First-principles data

Within RPBE, the (112) surface of BaPdPtTlIn in P4/nmm (remark: on (112), C next to Pt, O to Ba, In and Pd) is found to have a final-state energy EFS for CO2 dissociation (adjacent fragments, RPBE) of 0.14 eV.
The (001) surface of MgV10Cu7 in Amm2 was studied in RPBE (remark: on the MgCu side of (001), C next to Cu, O to Cu and Mg), where its final-state energy EFS for CO2 dissociation (adjacent fragments, RPBE) equals -0.26 eV.